Computed values

B at the Ir(111)/TiN(111) coincidence interface with N-terminated TiN, most stable interstitial configuration, interfacial area of 1.02 nm² per solute, 16:13 surface-cell matching, rotated 13.9°, strains of 0.8% and 0.8% applied to TiN; DFT (r2SCAN) (remark: not checked against measurements; an idealized interface, with no sites tried inside the TiN); E_seg relative to an interstitial site in bulk Ir (negative if bound): -1.34 eV
B at the coherent interface of Ir(111) with Ru(0001), substituting for Ir 4.1 Å from the interface plane, one solute atom per 0.77 nm², matched at 1:1 surface cells, rotated by 0°, Ru strained by 0.5% and 0.5%; DFT (r2SCAN) (remark: not checked against measurements; an idealized interface, with no sites tried inside the Ru; the solute relaxes over 1 Å off that site); E_seg relative to an interstitial site in bulk Ir (negative if bound): 0.63 eV
Ir (fcc) sigma-3 (112)[1-10] symmetric tilt grain boundary containing B, on an Ir site at a distance of 0.8 Å from the grain boundary plane, 1 solute atom per 0.72 nm² of boundary; DFT (r2SCAN) (remark: this method missed its lab check; the solute relaxes over 1 Å off that site); E_seg relative to an interstitial site in bulk Ir (negative if bound): -0.17 eV
C at the Ir/TaN coincidence phase boundary, (111) plane of Ir against the N-terminated (0001) plane of WC-type TaN, solute coverage 1 atom per 1.02 nm², 16:13 coincidence cell, 13.9° rotation, TaN strained 2.7% and 2.7%; DFT (r2SCAN) (remark: not checked against measurements; an idealized interface, with no sites tried inside the TaN); solute trapping energy at the most stable trap site relative to an interstitial site in bulk Ir, negative if trapped: -1.46 eV
N at the coincidence interface of Ir(111) with Si-terminated 3C-SiC(111), one solute atom per 0.77 nm², matched at 4:3 surface cells, rotated by 30°, SiC strained by 1.9% and 1.9%; RPBE (remark: not checked against measurements; an idealized interface, with no sites tried inside the SiC); solute trapping energy at the most stable trap site relative to an interstitial site in bulk Ir, negative if trapped: -1.67 eV
boron at the coincidence-lattice interface of iridium (111) with the oxygen-terminated (0001) face of α-quartz SiO2, solute coverage 1 atom per 0.83 nm², 13:4 coincidence cell, 13.9° rotation, SiO2 strained -0.4% and -0.4%; DFT (r2SCAN) (remark: not checked against measurements; an idealized interface, with no sites tried inside the SiO2; the partner has distorted; a lower, rearranged form isn't counted); solute trapping energy at the most stable trap site relative to an interstitial site in bulk Ir, negative if trapped: -3.36 eV
B-doped Ir(111)/bilayer graphene coincidence interface, one solute in every 0.83 nm², 13:16 surface cells coincident, 13.9° twist, graphene lattice strained by -0.5% and -0.5%; RPBE+D4 (remark: not checked against measurements; an idealized interface, with no sites tried inside the graphene); solute trapping energy at the most stable trap site relative to an interstitial site in bulk Ir, negative if trapped: -1.23 eV